Calculations on Zr2IrPtGaAl (Amm2) with SOGGA (remark: doubtful: it includes the strain energy of another functional's geometry) yield an energy of mixing from Zr2Pt2GaAl and Zr2Ir2GaAl in the P-6m2 structure of 7.030 meV/atom.
Calculations on Zr4Ir3PtGa2Al2 (Imm2) with PBEsol (remark: doubtful: the cell and its end members may not have kept one structure) yield an energy of mixing from Zr2Pt2GaAl and Zr2Ir2GaAl in the P-6m2 structure of -7.321 meV/atom.